The recoil ejection of GeCl from the surface of Si0.5Ge0.5(100)-(2×1), with one Cl on each dimer atom (kick along the outward normal to the group GeCl as a whole, which has 2 Ge-Ge and 1 Ge-Si bonds to the surface and whose Ge lies 2.05 Å below the highest atom, 1.22 nm² cell at 0 K, one trajectory after a recoil of 7.011 eV) was studied in r²SCAN molecular dynamics, where its force pulling the GeCl fragment back toward the surface at 171.98 fs equals 0.74 eV/Å and its force pulling the GeCl fragment back toward the surface at 215.7 fs equals 0.35 eV/Å.